Compound	Symmetry	System	Method	Theoretical band gap [eV]
WMo$_5$N$_3$	P3m1, no. 156	(0001) in-plane biaxial strain of +3%, no out-of-plane cell relaxation	HSE06	0.00
Pt$_7$Ge$_3$Si	P$\bar{6}$m2, no. 187	in the Ni$_7$Ge$_3$Si lattice	PBEsol	0.00